DFT results

LDA+SOC run on tetragonal Fe2Ni9As [P4/mmm, tetragonal] finished: net spin moment = 0.81 μB per atom
rev-vdW-DF2 run on rhombohedral SnSc2Te4 [R3m, rhombohedral] finished: cell volume per atom = 30.4 A^3/atom
DFT (PBEsol) run on tetragonal NiCu6Zn [P4/mmm, tetragonal], +0.75% (001) biaxial strain finished: cell volume per atom = 11.5 A^3/atom
MACE-MPA-0 (machine-learned potential) run on CoInAl2 [Cmcm] (remark: doubtful: it relaxed to a cell whose proportions differ from the given one's by over 8%; without LO-TO splitting) finished: highest phonon wavenumber at q = 0 (without LO–TO splitting) = 283 cm⁻¹
PET-OMAD-S+D3(BJ) (machine-learned potential) run on tetragonal Cu4Cl2IBr [I-4, tetragonal] finished: lowest Γ-point phonon frequency excluding acoustic modes (imaginary reported as negative) = 40.51 cm⁻¹
DFT (PBEsol) run on tetragonal Mn3NbFe2 [P4/mmm, tetragonal] finished: B0 = 233 GPa
DFT-LDA run on tetragonal CHN [I4mm], at 1 GPa finished: calculated minimum direct band gap = 5.761 eV
HSE06 hybrid DFT run on tetragonal Li2CdSiTe4 [I-42m, tetragonal], under uniaxial strain of -2.25% in the [001] direction finished: cell volume per atom = 30.2 A^3/atom
DFT-LDA run on tetragonal Cr2Au3Cu [P4/mmm, tetragonal] (remark: not the ground state) finished: N(E) within ~0.2 eV of EF = 0.792 states/eV per atom, spin polarisation in the vicinity of the Fermi level = 49.32 %, maximum local spin moment = 3.373 Bohr magnetons
DFT (PBEsol) run on cubic TlYbBr3 [Pm-3m, cubic] (remark: doubtful: two programs disagree under PBEsol; 4f levels left out) finished: calculated energy band gap = 3.19 eV
OFR2 run on orthorhombic CoPtNi2Si4 [Pmm2, orthorhombic] (remark: doubtful: the average over energy may be far from the value at the Fermi level itself, and can even change the other way) finished: N(E) within ~0.2 eV of EF = 0.214 states/eV per atom
HSE06+D3 run on rhombohedral La2GeBr2 [R-3m, rhombohedral], fixed La2SnBr2 cell finished: average nearest-neighbour interatomic distance = 3.115 Å, mean Ge-site bond distance (CN = 6) = 3.108 Å
r2SCAN meta-GGA run on CaCoPtSi2 [I-4m2] finished: B0 = 118 GPa
mBEEF run on CdI2-type TiTe2 finished: N(E) within ~0.2 eV of EF = 0.421 states/eV per atom, mean Fermi velocity ⟨vF⟩ = 4.105 10⁵ m/s
OFR2 run on orthorhombic HfMo5 [Cmmm, orthorhombic], fixed VMo5 cell finished: N(E) within ~0.2 eV of EF = 0.445 states/eV per atom
HSEsol run on monoclinic AuPt5 [C2/m, monoclinic], at a pressure of 16 GPa finished: N(E) within ~0.2 eV of EF = 0.980 states/eV per atom
HSE06 hybrid DFT run on tetragonal LaCo12 [I4/mmm, tetragonal] finished: N(E) within ~0.4 eV of EF = 0.340 states/eV per atom, spin polarisation in the vicinity of the Fermi level = -22.57 %, maximum local spin moment = 2.058 Bohr magnetons
HSE06 hybrid DFT run on hexagonal Zr6WSb2 [P-62m, hexagonal] (remark: without LO-TO splitting) finished: highest phonon wavenumber at q = 0 (without LO–TO splitting) = 217 cm⁻¹
DFT-LDA run on triclinic InPS3Se [P1, triclinic] finished: hole effective mass (harmonic mean over directions) = 0.772 m_0
DFT (PBEsol) run on Sb4SSeTe4, sheet, -2% uniaxial strain along a shortest lattice vector finished: electron band mass = 0.11 m_0
r2SCAN+rVV10 run on Bi2Ga2S3Te3 [R3m] finished: cell volume per atom = 26.4 A^3/atom
PET-MAD-S 1.6+D3(BJ) (machine-learned potential) run on C10H10I4N2Pt [C2/m] finished: formation energy per atom = -0.16 eV/atom
PBEsol+D3(BJ) run on triclinic CH3N3O2Se [P-1, triclinic], +1.6% (010) biaxial strain, out-of-plane dimension fixed finished: calculated minimum direct band gap = 3.680 eV
DFT (PBEsol) run on monoclinic Na4Ba2SrCaBi4 [C2/m, monoclinic] finished: formation energy per atom = -0.72 eV/atom